Si-rich a-SiN:H with 13 at.% H (Si52N56H16 model), reaction Si-Si + HCl → Si-Cl + H-Si of one molecule with one Si-Si bond, at one 2.43 Å bond picked for a low transition state, with the attacked Si bonded to 1 H, 2 N and 1 Si, and the leaving Si to 3 N and 1 Si at angles of 91°, 98° and 145° to the bond, in the product by r²SCAN+rVV10 (remark: the glass is a bond-switching model) → Bader charge of the attacked Si 2.92 e, Bader charge of the leaving Si 2.98 e, Bader charge of the molecule's Cl -0.74 e, Bader charge of the transferred H -0.67 e
amorphous MgSiO3, reaction Si-O + H2 → Si-H + H-O of one molecule with one Si-O bond, at one 1.65 Å bond picked for a low transition state, with the attacked Si bonded to 4 O, and the leaving O to 1 Si and 2 Mg at angles of 93° and 113° to the bond, at the transition state by r²SCAN+rVV10 (remark: a learned potential made the glass; other bonds change too; the highest of 2 saddles) → Bader charge of the attacked Si 3.16 e, Bader charge of the leaving O -1.47 e, Bader charge of the molecule's attacking H -0.73 e, Bader charge of the transferred H 0.62 e
Si2N2O in the amorphous state, reaction Si-N + H2S → Si-SH + H-N of one molecule with one Si-N bond, at one 1.69 Å bond picked as typical, with the attacked Si bonded to 3 N and 1 O, and the leaving N to 3 Si at angles of 121° and 139° to the bond, before the molecule comes by r²SCAN+rVV10 (remark: a learned potential made the glass) → Bader charge of the attacked Si 3.09 e, Bader charge of the leaving N -2.33 e
amorphous La2Si2O7, reaction Si-O + H2S → Si-SH + H-O of one molecule with one Si-O bond, at one 1.66 Å bond picked as typical, with the attacked Si bonded to 4 O, and the leaving O to 2 Si at an angle of 118° to the bond, at the transition state by r²SCAN+rVV10 (remark: a learned potential made the glass; other bonds change too; the highest of 2 saddles; a higher saddle may lie on the way) → Bader charge of the attacked Si 3.06 e, Bader charge of the leaving O -1.50 e, Bader charge of the molecule's S -0.64 e, Bader charge of the transferred H 0.66 e
amorphous Si4O5N2, reaction Si-O + HBr → Si-Br + H-O of one molecule with one Si-O bond, at one 1.61 Å bond picked as typical, with the attacked Si bonded to 3 O and 1 N, and the leaving O to 2 Si at an angle of 149° to the bond, with the molecule beside it, before it reacts by r²SCAN+rVV10 (remark: a learned potential made the glass) → Bader charge of the attacked Si 3.23 e, Bader charge of the leaving O -1.64 e, Bader charge of the molecule's Br -0.14 e, Bader charge of the transferred H 0.14 e
a-SiC:H (42 at.% H, Si40C44H60), reaction Si-CH3 + HBr → Si-Br + CH4 of one molecule with one Si-CH3 bond, at one 1.89 Å bond picked as typical, with the attacked Si bonded to 3 C and 1 Si, and the leaving C to 3 H and 1 Si at angles of 107°, 107° and 119° to the bond, before the molecule comes by r²SCAN+rVV10 (remark: the glass is a bond-switching model) → Bader charge of the attacked Si 2.02 e, Bader charge of the leaving C -0.74 e
SiOₓ glass (x = 1.75, simulated as Si40O70), reaction Si-Si + NH3 → Si-NH2 + H-Si of one molecule with one Si-Si bond, at one 2.37 Å bond picked for a low transition state, with the attacked Si bonded to 2 O and 2 Si, and the leaving Si to 3 O and 1 Si at angles of 103°, 112° and 117° to the bond, with the molecule beside it, before it reacts by r²SCAN+rVV10 (remark: the glass is a bond-switching model) → Bader charge of the attacked Si 2.30 e, Bader charge of the leaving Si 2.21 e, Bader charge of the molecule's N -1.27 e, Bader charge of the transferred H 0.45 e
Si36O75H6 model of amorphous SiO2 with a 1:6 OH-to-Si ratio, reaction Si-OH + HBr → Si-Br + H2O of one molecule with one Si-OH bond, at one 1.61 Å bond picked as typical, with the attacked Si bonded to 4 O, and the leaving O to 1 H and 1 Si at an angle of 121° to the bond, before the molecule comes by r²SCAN+rVV10 (remark: the glass is a bond-switching model) → Bader charge of the attacked Si 3.25 e, Bader charge of the leaving O -1.47 e
amorphous Si-O-C network in which 9% of the atoms are C and none are H (model stoichiometry Si42C10O64), reaction Si-O + HBr → Si-Br + H-O of one molecule with one Si-O bond, single typical bond, r = 1.67 Å, empty glass: target Si bonded to 3 O and 1 C, leaving O to 2 Si, inclined 131° to the bond by r²SCAN+rVV10 (remark: the glass is a bond-switching model) → Bader charge of the attacked Si 3.09 e, Bader charge of the leaving O -1.62 e
Si22C22O33H66 supercell representing low-k OSG (SiCOH) with one terminal methyl per Si, reaction Si-CH3 + CH3OH → Si-OCH3 + CH4 of one molecule with one Si-CH3 bond, cleavage product of one typical scissile bond (1.84 Å), from attack at Si bearing 3 O and 1 C, leaving-group C attached to 3 H and 1 Si at 110°, 111° and 113° to the original bond by r²SCAN+rVV10 (remark: the glass is a bond-switching model) → Bader charge of the attacked Si 3.25 e, Bader charge of the molecule's O -1.38 e
organosilicate glass (SiCOH) with 25% of its bridges as Si-CH2-Si (Si32C16O48H32 model), reaction Si-O + CH3OH → Si-OCH3 + H-O of one molecule with one Si-O bond, at one 1.64 Å bond picked for a low product, with the attacked Si bonded to 3 O and 1 C, and the leaving O to 2 Si at an angle of 135° to the bond, at the transition state by r²SCAN+rVV10 (remark: the glass is a bond-switching model) → Bader charge of the attacked Si 3.13 e, Bader charge of the leaving O -1.54 e, Bader charge of the molecule's O -1.31 e, Bader charge of the transferred H 0.65 e
amorphous HfSiO4, reaction Si-O + HBr → Si-Br + H-O of one molecule with one Si-O bond, at one 1.61 Å bond picked for a low transition state, with the attacked Si bonded to 4 O, and the leaving O to 1 Si and 1 Hf at an angle of 109° to the bond, at the transition state by r²SCAN+rVV10 (remark: a learned potential made the glass; other bonds change too; the attacked bond doesn't fully break; a higher saddle may lie on the way) → Bader charge of the attacked Si 3.17 e, Bader charge of the leaving O -1.45 e, Bader charge of the molecule's Br -0.62 e, Bader charge of the transferred H 0.67 e
amorphous SiOₓ with x = 1.5 (modelled as Si44O66), reaction Si-O + NH3 → Si-NH2 + H-O of one molecule with one Si-O bond, at one 1.64 Å bond picked for a low transition state, with the attacked Si bonded to 3 O and 1 Si, and the leaving O to 2 Si at an angle of 141° to the bond, with the molecule beside it, before it reacts by r²SCAN+rVV10 (remark: the glass is a bond-switching model) → Bader charge of the attacked Si 2.84 e, Bader charge of the leaving O -1.64 e, Bader charge of the molecule's N -1.34 e, Bader charge of the transferred H 0.46 e
P-doped amorphous SiO2 (PSG) with eight Si atoms for every P atom (simulation cell Si32P4O74), reaction Si-O + CH3OH → Si-OCH3 + H-O of one molecule with one Si-O bond, at one 1.63 Å bond picked for a low transition state and for a low product, with the attacked Si bonded to 4 O, and the leaving O to 2 Si at an angle of 126° to the bond, in the product by r²SCAN+rVV10 (remark: the glass is a bond-switching model) → Bader charge of the attacked Si 3.26 e, Bader charge of the leaving O -1.48 e, Bader charge of the molecule's O -1.39 e, Bader charge of the transferred H 0.67 e
porous OSG low-k dielectric (SiCOH) with Si:CH3 = 3:2 (represented by Si27C18O45H54), reaction Si-O + H2S → Si-SH + H-O of one molecule with one Si-O bond, in the cleavage product of an individual 1.61 Å Si–O bond chosen for a low-lying transition state, target Si bearing 4 O, departing O shared by 2 Si, bridging angle 146° by r²SCAN+rVV10 (remark: the glass is a bond-switching model) → Bader charge of the attacked Si 3.14 e, Bader charge of the leaving O -1.46 e, Bader charge of the molecule's S -0.68 e, Bader charge of the transferred H 0.65 e
amorphous SiOCN with 11% H (modelled as Si40O40N18C10H14), reaction Si-C + H2S → Si-SH + H-C of one molecule with one Si-C bond, at one 1.88 Å bond picked as typical, with the attacked Si bonded to 2 O, 1 N and 1 C, and the leaving C to 4 Si at angles of 105°, 111° and 122° to the bond, with the molecule beside it, before it reacts by r²SCAN+rVV10 (remark: the glass is a bond-switching model) → Bader charge of the attacked Si 3.06 e, Bader charge of the leaving C -2.73 e, Bader charge of the molecule's S 0.09 e, Bader charge of the transferred H -0.03 e
amorphous Si:H at 10 at.% H concentration (cell composition H12Si108), reaction Si-Si + HBr → Si-Br + H-Si of one molecule with one Si-Si bond, at one 2.33 Å bond picked for a low transition state, with the attacked Si bonded to 4 Si, and the leaving Si to 4 Si at angles of 89°, 111° and 134° to the bond, before the molecule comes by r²SCAN+rVV10 (remark: a learned potential made the glass) → Bader charge of the attacked Si 0.02 e, Bader charge of the leaving Si 0.10 e
hydrogenated amorphous silicon carbonitride (a-SiCN:H, 21 at.% H, Si46N32C26H28 cell), reaction Si-N + H2 → Si-H + H-N of one molecule with one Si-N bond, at one 1.94 Å bond picked for a low transition state, with the attacked Si bonded to 2 N and 2 C, and the leaving N to 3 Si at angles of 103° and 144° to the bond, with the molecule beside it, before it reacts by r²SCAN+rVV10 (remark: the glass is a bond-switching model) → Bader charge of the attacked Si 2.80 e, Bader charge of the leaving N -2.26 e, Bader charge of the molecule's attacking H -0.03 e, Bader charge of the transferred H 0.00 e